{"compound": "monoclinic ZrO2", "space_group": "P21/c", "system": "Sc on Zr's site, charge +1, spin 1, about C1 symmetry, nucleus: O with 3 Zr at 2.05 to 2.22 Å, 4.08 Å from the atom with the most spin", "method": "HSE06", "remark": "a lower, rearranged state exists", "principal component of A(¹⁷O) with the smallest absolute value [MHz]": -0.93, "oxygen-17 hyperfine interaction tensor eigenvalue with the middle absolute value [MHz]": -1.27, "principal component of A(¹⁷O) with the largest absolute value [MHz]": -25.7, "core correction A_1c to the ¹⁷O Fermi-contact hyperfine coupling [MHz]": 6.93}
{"compound": "alpha-quartz SiO2", "space_group": "P3221", "system": "Zr on Si's site next to interstitial Na, charge 0, spin 1/2, about C1 symmetry, nucleus: O with 2 Si at 1.62 to 1.63 Å, 3.32 Å from the atom with the most spin", "method": "HSE06", "remark": "this charge is never the stable one", "principal component of A(¹⁷O) with the smallest absolute value [MHz]": -8.65, "oxygen-17 hyperfine interaction tensor eigenvalue with the middle absolute value [MHz]": -8.81, "principal component of A(¹⁷O) with the largest absolute value [MHz]": -12.8, "core correction A_1c to the ¹⁷O Fermi-contact hyperfine coupling [MHz]": 0.77}
{"compound": "rutile tin(IV) oxide", "system": "In substitutional on Sn neighboring an In substitutional on Sn (In(Sn)–In(Sn)), charge +1, spin 3/2, about C1 symmetry, nucleus: O with 2 Sn at 2.16 to 2.18 Å and 1 In at 2.30 Å, 3.37 Å from the atom with the most spin", "method": "HSE06", "remark": "a lower, rearranged state exists; a state with opposed spins is lower; the ground state is unsure", "principal component of A(¹⁷O) with the smallest absolute value [MHz]": 26.7, "oxygen-17 hyperfine interaction tensor eigenvalue with the middle absolute value [MHz]": 27.1, "principal component of A(¹⁷O) with the largest absolute value [MHz]": -105, "core correction A_1c to the ¹⁷O Fermi-contact hyperfine coupling [MHz]": 37.8}
{"compound": "HfZrO4", "space_group": "Pc", "system": "N on O's site next to Ti on Hf's site, polar orthorhombic phase, Hf and Zr in alternate (001) planes, charge 0, spin 1/2, on the O site with 2 Hf and 1 Zr at a mean 2.11 Å, about C1 symmetry, nucleus: O with 1 Hf at 2.10 Å, 2 Zr at 2.10 to 2.23 Å and 1 Ti at 2.32 Å, 2.69 Å from the atom with the most spin", "method": "HSE06", "remark": "this charge is never the stable one", "principal component of A(¹⁷O) with the smallest absolute value [MHz]": -12.8, "oxygen-17 hyperfine interaction tensor eigenvalue with the middle absolute value [MHz]": -13.0, "principal component of A(¹⁷O) with the largest absolute value [MHz]": -31.4, "core correction A_1c to the ¹⁷O Fermi-contact hyperfine coupling [MHz]": 4.80}
{"compound": "monoclinic HfO2", "space_group": "P21/c", "system": "In on Hf's site next to N on O's site, charge +1, spin 1/2, on the O site with 3 Hf at a mean 2.08 Å, about C1 symmetry, nucleus: O with 3 Hf at 2.05 to 2.11 Å, 2.7 Å from the atom with the most spin", "method": "HSE06", "principal component of A(¹⁷O) with the smallest absolute value [MHz]": -4.36, "oxygen-17 hyperfine interaction tensor eigenvalue with the middle absolute value [MHz]": -4.43, "principal component of A(¹⁷O) with the largest absolute value [MHz]": -19.2, "core correction A_1c to the ¹⁷O Fermi-contact hyperfine coupling [MHz]": 3.88}
{"compound": "α-aluminum(III) oxide", "space_group": "#167", "system": "Ta interstitial (Ta(i)), charge +1, spin 1, about S6 symmetry, nucleus: O with 4 Al at 1.84 to 1.98 Å, 4.29 Å from the atom with the most spin, mean of 6 alike", "method": "HSE06", "principal component of A(¹⁷O) with the smallest absolute value [MHz]": -0.53, "oxygen-17 hyperfine interaction tensor eigenvalue with the middle absolute value [MHz]": -0.60, "principal component of A(¹⁷O) with the largest absolute value [MHz]": -1.22, "core correction A_1c to the ¹⁷O Fermi-contact hyperfine coupling [MHz]": 0.08}
{"compound": "HfSiO4", "space_group": "I41/amd", "system": "F on O's site next to Si on Hf's site, charge 0, spin 1/2, about C1 symmetry, nucleus: O with 1 Si at 1.61 Å and 1 Hf at 2.04 Å, 2.49 Å from the atom with the most spin", "method": "HSE06", "principal component of A(¹⁷O) with the smallest absolute value [MHz]": -21.5, "oxygen-17 hyperfine interaction tensor eigenvalue with the middle absolute value [MHz]": -21.6, "principal component of A(¹⁷O) with the largest absolute value [MHz]": -39.2, "core correction A_1c to the ¹⁷O Fermi-contact hyperfine coupling [MHz]": 4.22}